{"compound": "Nb2CN", "space_group": "P4/mmm", "system": "+2.25% shear strain between [110] and [001]", "method": "GGA-PBE", "theoretical energy band gap [eV]": 0.00}
{"compound": "Ge3As4", "space_group": "P63/m", "method": "SevenNet-0 (machine-learned potential)", "E_f [eV atom⁻¹]": 0.14}